DFT results

orthorhombic barium orthosilicate | r²SCAN | bulk modulus 80 GPa
orthorhombic LiFe2Mo3N6 (Cmcm) | GGA-PBEsol | bulk modulus 245 GPa
hexagonal manganese arsenide (MnAs) (P63/mmc) | r²SCAN | bulk modulus 76 GPa
orthorhombic CuBe4O5 (Imma) | r²SCAN+U | bulk modulus 216 GPa
tetragonal NaMg2AlS4 (I-4) | r²SCAN+rVV10 | bulk modulus 57 GPa
tetragonal LiMnO2 (I41/amd) | r²SCAN+U | bulk modulus 113 GPa
cubic Mn3SnC (Pm-3m) | r²SCAN | bulk modulus 94 GPa
rhombohedral Cd2NiO2(OH)2 (R-3m) | r²SCAN | bulk modulus 83 GPa
monoclinic Y5Sb3O14 (Pm) | r²SCAN | bulk modulus 140 GPa
orthorhombic Ti3CrCo4Si4 (Pmc21) | r²SCAN | bulk modulus 183 GPa
tetragonal TeO2F2 (I41md) | r²SCAN | bulk modulus 81 GPa
tetragonal Tm3ScV4Ge4 (P4mm) | r²SCAN | bulk modulus 93 GPa
cubic dimolybdenum nitride (Mo2N) (Fd-3m) | r²SCAN | bulk modulus 325 GPa; vs experiment: Mo2N (phase not stated): bulk modulus = 301 GPa
hexagonal ZrTi2Nb2N5 (P-6m2) | r²SCAN | bulk modulus 297 GPa
tetragonal Cs2TlIn2 (I4/mmm) | r²SCAN+rVV10 | bulk modulus 20 GPa
hexagonal Ti3Ta3N5 (P63mc) | r²SCAN | bulk modulus 305 GPa
Ba4TiIr2O12 (R-3m) | r²SCAN | bulk modulus 118 GPa
rhombohedral La16Ti11ReO48 (R-3) | r²SCAN+U | bulk modulus 165 GPa
tetragonal Li2FeF4 (I4/m) | r²SCAN+U | bulk modulus 8 GPa
tetragonal Ni6PtGa (P4/mmm) | GGA-PBEsol | bulk modulus 218 GPa
MnAl2VSe5 (Cm) | r²SCAN | bulk modulus 28 GPa
monoclinic Pd7In5 (C2/m) | r²SCAN | bulk modulus 136 GPa
cubic CaCr2Te4 (Fd-3m) | r²SCAN+rVV10 | bulk modulus 48 GPa
triclinic tellurium trioxide (TeO3) (P-1) | r²SCAN | bulk modulus 54 GPa